PET-MAD-S 1.6 (machine-learned potential) run on cubic ZnNb3 in Pm-3n, substitutional mercury on the zinc site (Hg_Zn), 1 in 8 finished: energy of substitution = 0.5 eV
DFT-PBEsol run on NaHf2VF11 in C2/m, Br substituting for F (site 1 of 5), 1 in 22 finished: energy of substitution = 3.7 eV
DFT-HSE06 run on kesterite Cu2ZnSnSe4 in I-4, Y substituting for Sn, 1 in 4 finished: energy of substitution = -2.3 eV
DFT (LDA) run on rhombohedral Al4Ga3P2As5 in R3m, substitutional germanium on the arsenic site (Ge_As) (site 1 of 5), 1 in 15 (remark: doubtful: it includes the strain energy of another functional's geometry) finished: energy of substitution = 1.2 eV
MACE-MPA-0 (machine-learned potential) run on B2 MnNi, substitutional platinum on the manganese site (Pt_Mn), 1 in 16 finished: energy of substitution = -0.3 eV
DFT-PBEsol run on SrSnO3 in Imma, C substituting for O (3-fold site), 1 in 18 finished: energy of substitution = 7.9 eV
DFT-HSE06 run on CN in Pnnm, Al substituting for N, 1 in 16 finished: energy of substitution = 4.3 eV
DFT-r2SCAN run on VMo2CrN4 in P-6m2, Ti substituting for Mo, 1 in 8 finished: energy of substitution = -2.4 eV
DFT-HSE06 run on tetragonal zirconium monosulfide in P4/nmm, substitutional bromine on the sulfur site (Br_S), 1 in 16 finished: energy of substitution = 2.2 eV
DFT-r2SCAN run on B2 PdCu in Pm-3m, Mo substituting for Cu, 1 in 16 finished: energy of substitution = 0.3 eV
TPSS run on Sn3Ge6Si in Cm, C substituting for Ge (site 2 of 6), 1 in 18 (remark: doubtful: it includes the strain energy of another functional's geometry) finished: energy of substitution = 2.2 eV
rVV10 run on monoclinic Sn2TiS2Se4 in Cm, substitutional bismuth on the selenium site (Bi_Se) (site 1 of 4), 1 in 12 finished: energy of substitution = 0.2 eV
DFT-PBEsol run on Sr2Ni4Ga3Sn in C222, Fe substituting for Ni (site 2 of 3), 1 in 12 finished: energy of substitution = 1.1 eV
DFT-HSE06 run on PdSe2 in P21/c, Pt substituting for Pd, 1 in 12 (remark: doubtful: it includes the strain energy of another functional's geometry) finished: energy of substitution = -0.1 eV
DFT-HSE06 run on Ca3Ir4Si4 in I-42m, Ag substituting for Ir, 1 in 12 finished: energy of substitution = 1.9 eV
PET-OMAD-S (machine-learned potential) run on tetragonal Cu2Sr3O7 in I4/mmm, substitutional barium on the strontium site (Ba_Sr) (9-fold site), 1 in 12 finished: energy of substitution = 0.5 eV
DFT-PBEsol run on tetragonal AlGaSb2 in I-42d, substitutional mercury on the aluminum site (Hg_Al), 1 in 10 finished: energy of substitution = 0.8 eV
DFT-PBEsol run on double perovskite strontium aluminum niobate, substitutional rhodium on the aluminum site (Rh_Al), 1 in 4 finished: energy of substitution = 6.0 eV
DFT-PBEsol run on tetragonal Rh7ScCa2P3 in I-4m2, substitutional titanium on the calcium site (Ti_Ca), 1 in 4 finished: energy of substitution = 0.7 eV
r2SCAN+D3(BJ) run on In6AlP6As in R3m, Ga substituting for In (site 1 of 6), 1 in 18 finished: energy of substitution = -0.2 eV
DFT-PBEsol run on CrB-type nickel monoboride, substitutional bromine on the boron site (Br_B), 1 in 12 finished: energy of substitution = 6.4 eV
DFT-r2SCAN run on trigonal MoHfCN in P31m, substitutional bismuth on the molybdenum site (Bi_Mo) (3-fold site), 1 in 9 finished: energy of substitution = 2.4 eV
SOGGA11 run on B20 cobalt monosilicide, substitutional antimony on the cobalt site (Sb_Co), 1 in 16 finished: energy of substitution = 5.7 eV
HSE06+D3(BJ) run on hexagonal Sb2Te in P-3m1, substitutional tin on the antimony site (Sn_Sb) (site 1 of 3), 1 in 24 (remark: doubtful: it includes the strain energy of another functional's geometry) finished: energy of substitution = 0.0 eV